{"formula": "Li2CoSnS4", "sg": "Pc", "case": "(010) surface, ending in S over LiCoS", "xc": "r2SCAN", "bulk CBM minus lowest unoccupied surface-state energy [eV]": 0.23, "mean in-plane tensile surface stress [N/m]": 0.2}
{"formula": "Sr3Al2N4(0 1 0) surface", "sg": "Pnna", "case": "half a plane of SrAl termination above N", "xc": "r2SCAN", "bulk CBM minus lowest unoccupied surface-state energy [eV]": 1.77, "mean in-plane tensile surface stress [N/m]": 0.9}
{"formula": "Ca3Cu2Zn2As4(01-13) surface", "sg": "P-3m1", "case": "Zn termination above As", "xc": "r2SCAN", "bulk CBM minus lowest unoccupied surface-state energy [eV]": 0.18, "mean in-plane tensile surface stress [N/m]": 0.2}
{"formula": "Al2TeSe4(1 1 0) surface", "sg": "I4/m", "case": "half a plane of Te termination above Se", "xc": "r2SCAN+rVV10", "bulk CBM minus lowest unoccupied surface-state energy [eV]": 0.30, "mean in-plane tensile surface stress [N/m]": 0.0}
{"formula": "Ge(SeO3)2(0 0 1) surface", "sg": "P21/c", "case": "O termination above Se", "xc": "r2SCAN", "bulk CBM minus lowest unoccupied surface-state energy [eV]": 0.29, "mean in-plane tensile surface stress [N/m]": 1.4}
{"formula": "Na2ZnS2(1 1 0) surface", "sg": "Ibam", "case": "Na termination above S", "xc": "r2SCAN", "bulk CBM minus lowest unoccupied surface-state energy [eV]": 0.19, "mean in-plane tensile surface stress [N/m]": 0.2}
{"formula": "PtAu(SO4)2(1 0 -1) surface", "sg": "C2/m", "case": "O termination above 3 O", "xc": "r2SCAN", "bulk CBM minus lowest unoccupied surface-state energy [eV]": 0.38, "mean in-plane tensile surface stress [N/m]": 0.6}
{"formula": "BaTe2", "sg": "I4/mcm", "case": "(110) surface, ending in half a plane of Te over Te", "xc": "r2SCAN+rVV10", "bulk CBM minus lowest unoccupied surface-state energy [eV]": 0.27, "mean in-plane tensile surface stress [N/m]": 0.5}
{"formula": "Ba2PtHfO6(1 1 1) surface", "sg": "Fm-3m", "case": "half a plane of Pt termination above BaO3", "xc": "r2SCAN", "bulk CBM minus lowest unoccupied surface-state energy [eV]": 1.48, "mean in-plane tensile surface stress [N/m]": -1.7}
{"formula": "Ca3SiO(1 1 0) surface", "sg": "Imma", "case": "half a plane of CaSi termination above Ca", "xc": "r2SCAN", "bulk CBM minus lowest unoccupied surface-state energy [eV]": 0.24, "mean in-plane tensile surface stress [N/m]": 0.3}
{"formula": "α-Cu3(AsO4)2(0 1 0) surface", "sg": "P21/c", "case": "2 O termination above Cu", "xc": "r2SCAN", "bulk CBM minus lowest unoccupied surface-state energy [eV]": 0.23, "mean in-plane tensile surface stress [N/m]": 1.0}
{"formula": "La4Cu6MnS10(1 -1 3) surface", "sg": "P-1", "case": "2 S termination above La", "xc": "r2SCAN", "bulk CBM minus lowest unoccupied surface-state energy [eV]": 0.34, "mean in-plane tensile surface stress [N/m]": 0.2}
{"formula": "La2SnO5(0 0 1) surface", "sg": "Pnma", "case": "O termination above O and Sn", "xc": "r2SCAN", "bulk CBM minus lowest unoccupied surface-state energy [eV]": 0.15, "mean in-plane tensile surface stress [N/m]": -2.1}
{"formula": "CsTi2Cl7(0 0 1) surface", "sg": "P21/m", "case": "Cs (out of CsCl3) termination above 3 Cl (out of CsCl3) and Ti2Cl", "xc": "r2SCAN+U+rVV10", "bulk CBM minus lowest unoccupied surface-state energy [eV]": 0.21, "mean in-plane tensile surface stress [N/m]": -0.1}
{"formula": "Ag2B2Se3S(0 0 1) surface", "sg": "C2", "case": "half a plane of S termination above B", "xc": "r2SCAN", "bulk CBM minus lowest unoccupied surface-state energy [eV]": 0.58, "mean in-plane tensile surface stress [N/m]": 0.8}
{"formula": "Cs2Mn(SO4)2·6H2O", "sg": "P21/c", "case": "(010) surface, ending in O over OH", "xc": "r2SCAN+U", "bulk CBM minus lowest unoccupied surface-state energy [eV]": 0.12, "mean in-plane tensile surface stress [N/m]": 0.3}
{"formula": "Ag3MnSc3S8(0001) surface", "sg": "R-3m", "case": "half a plane of Ag termination above 4 S", "xc": "r2SCAN", "bulk CBM minus lowest unoccupied surface-state energy [eV]": 0.12, "mean in-plane tensile surface stress [N/m]": -0.5}
{"formula": "Co2(TeO3)F2(0 1 0) surface", "sg": "Pnma", "case": "half a plane of TeO termination above O", "xc": "r2SCAN+U", "bulk CBM minus lowest unoccupied surface-state energy [eV]": 0.27, "mean in-plane tensile surface stress [N/m]": 1.1}
{"formula": "CoP2", "sg": "P21/c", "case": "(100) surface, ending in P over Co", "xc": "r2SCAN", "bulk CBM minus lowest unoccupied surface-state energy [eV]": 0.50, "mean in-plane tensile surface stress [N/m]": 0.8}
{"formula": "LaFeAsO(1 1 3) surface", "sg": "P4/nmm", "case": "half a plane of Fe2As2 termination above La, 2 O, La, Fe2As2 and La", "xc": "r2SCAN", "bulk CBM minus lowest unoccupied surface-state energy [eV]": 0.15, "mean in-plane tensile surface stress [N/m]": 0.4}
{"formula": "SrHf(AsO4)2", "sg": "C2/m", "case": "(001) surface, ending in half a plane of Sr over O", "xc": "r2SCAN", "bulk CBM minus lowest unoccupied surface-state energy [eV]": 0.29, "mean in-plane tensile surface stress [N/m]": -0.6}
{"formula": "γ-CuMoO4(0 1 0) surface", "sg": "P-1", "case": "O termination above MoO, Cu, O, O and O", "xc": "r2SCAN", "bulk CBM minus lowest unoccupied surface-state energy [eV]": 0.45, "mean in-plane tensile surface stress [N/m]": -0.5}
{"formula": "Ba2H3I(10-10) surface", "sg": "P-3m1", "case": "half a plane of HI termination above BaH", "xc": "r2SCAN", "bulk CBM minus lowest unoccupied surface-state energy [eV]": 0.19, "mean in-plane tensile surface stress [N/m]": -0.1}
{"formula": "antifluorite Rb2O(1 1 0) surface", "sg": "Fm-3m", "case": "Rb2O termination above Rb2O", "xc": "r2SCAN+rVV10", "bulk CBM minus lowest unoccupied surface-state energy [eV]": 0.57, "mean in-plane tensile surface stress [N/m]": 0.5}
{"formula": "Ag2ZnMnO4(1 1 -1) surface", "sg": "P2/m", "case": "O termination above O and Ag2ZnMn", "xc": "r2SCAN+U", "bulk CBM minus lowest unoccupied surface-state energy [eV]": 0.29, "mean in-plane tensile surface stress [N/m]": 0.9}
{"formula": "Co(VO)2(PO4)2(1 0 -1) surface", "sg": "P21/c", "case": "V termination above 2 O", "xc": "r2SCAN+U", "bulk CBM minus lowest unoccupied surface-state energy [eV]": 0.38, "mean in-plane tensile surface stress [N/m]": -0.3}
{"formula": "Bi3TaO7", "sg": "C2221", "case": "(110) surface, ending in half a plane of O over Bi, Bi, half a plane of O and O", "xc": "r2SCAN", "bulk CBM minus lowest unoccupied surface-state energy [eV]": 0.13, "mean in-plane tensile surface stress [N/m]": 0.1}
{"formula": "okayamalite (Ca2SiB2O7)", "case": "(1 0 0) surface plane, O termination above Ca", "xc": "r2SCAN", "bulk CBM minus lowest unoccupied surface-state energy [eV]": 1.10, "mean in-plane tensile surface stress [N/m]": -0.4}
{"formula": "KNdGeS4(1 0 -4) surface", "sg": "P21", "case": "K (out of K2Nd2Ge2) termination above S, half a plane of K2Nd2Ge2, 3 S, S, 3 S, KNd2Ge2 (out of K2Nd2Ge2) and 3 S", "xc": "r2SCAN+rVV10", "remark": "4f levels left out", "bulk CBM minus lowest unoccupied surface-state energy [eV]": 0.24, "mean in-plane tensile surface stress [N/m]": 0.0}
{"formula": "BaLa2Cr2TiO9(1 1 0) surface", "sg": "Cmmm", "case": "half a plane of BaO termination above CrO2", "xc": "r2SCAN+U", "bulk CBM minus lowest unoccupied surface-state energy [eV]": 0.49, "mean in-plane tensile surface stress [N/m]": 0.4}
{"formula": "Pt3V2S8(1 1 0) surface", "sg": "Pbam", "case": "Pt termination above S, S and V", "xc": "r2SCAN", "bulk CBM minus lowest unoccupied surface-state energy [eV]": 0.19, "mean in-plane tensile surface stress [N/m]": 0.1}
{"formula": "inverse spinel Zn2SnO4(1 0 1) surface", "sg": "Imma", "case": "half a plane of Zn termination above Zn and 4 O", "xc": "r2SCAN", "bulk CBM minus lowest unoccupied surface-state energy [eV]": 0.16, "mean in-plane tensile surface stress [N/m]": -1.4}